{"formula": "PtNi5", "sg": "P-3m1", "case": "(10-10) surface, 4.4 Å film", "xc": "PBEsol", "total magnetic moment per atom [μB per atom]": 0.64}
{"formula": "NiYb", "case": "(010)-oriented film, ca. 10 Å thick, outermost nickel exchanged for silver", "xc": "r2SCAN", "mean density of states in a window of roughly ±0.2 eV centred on E_F [states/eV per atom]": 0.468}
{"formula": "Ag3Te2(001) surface", "sg": "No. 113", "case": "20.5-Å-thick slab", "xc": "PBEsol", "mean density of states in a window of roughly ±0.2 eV centred on E_F [states/eV per atom]": 0.662}
{"formula": "Sn2Sb2Te5", "sg": "No. 164", "xc": "r2SCAN+rVV10", "lattice constant a [Å]": 4.370, "lattice parameter c [Å]": 17.67}
{"formula": "Zn2SiF8", "sg": "No. 12", "case": "sulfur at the fluorine position (S_F) (2-fold site), 1 out of 24", "xc": "DD-RSH-CAM", "remark": "doubtful", "calculated widest gap in the density of states around E_F [eV]": 6.262}
{"formula": "Mg2HgSe3(010) surface", "sg": "No. 9", "case": "12.7-Å-thick slab", "xc": "LDA", "remark": "doubtful: it includes the strain energy of another functional's geometry", "γ_surf [J m⁻²]": 0.43}
{"formula": "TiNbNi2Si4", "sg": "P4mm", "case": "neutral Ni vacancy, 32-atom cell", "xc": "r2SCAN", "mean outward relaxation of the nearest neighbours around the defect [Å]": -0.048, "maximum change in position of a host atom [Å]": 0.231}
{"formula": "delafossite copper(I) gallium oxide(10-10) surface", "sg": "No. 166", "case": "6.9-Å-thick slab", "xc": "HSE06", "remark": "doubtful: it includes the strain energy of another functional's geometry", "γ_surf [J m⁻²]": 2.16}
{"formula": "Y4Ga3Au", "sg": "No. 8", "xc": "HSE06", "formation enthalpy [eV atom⁻¹]": -0.77}
{"formula": "ordered Mg0.5Cd0.5I2", "sg": "No. 10", "xc": "rev-vdW-DF2", "CBM effective mass [m_e]": 0.38}
{"formula": "Mg2AuZn3", "sg": "No. 166", "case": "copper at the magnesium position (Cu_Mg), 1 out of 8", "xc": "r2SCAN", "lattice constant a [Å]": 5.106, "lattice parameter c [Å]": 13.00, "average of the 16 shortest interatomic distances from the doping site [Å]": 3.054, "ΔV_atom/V_atom [%]": -1.460}
{"formula": "tetragonal lanthanum orthovanadate", "sg": "No. 141", "case": "indium at the vanadium position (In_V), 1 out of 6", "xc": "HSE06", "calculated E_gap (HOMO-LUMO) [eV]": 0.000}
{"formula": "Cd4HgSeTe4(100) surface", "sg": "No. 44", "case": "6.8-Å-thick slab", "xc": "PBEsol", "calculated minimum direct energy gap [eV]": 1.310}
{"formula": "TiMnS4", "sg": "No. 10", "case": "atomically thin sheet, N = 2 layers", "xc": "rVV10", "cleavage energy E_cl [J m⁻²]": 0.41}
{"formula": "La2Y3LuO9", "sg": "No. 156", "case": "neutral oxygen monovacancy (V_O) (site 5 of 9), 45-atom cell, μ_i = μ_i(pure element)", "xc": "r2SCAN", "formation enthalpy [eV]": 6.95}
{"formula": "CsKMgPb", "sg": "No. 6", "case": "antimony at the lead position (Sb_Pb), 1 out of 12", "xc": "PBEsol", "substitutional energy [eV]": -0.80}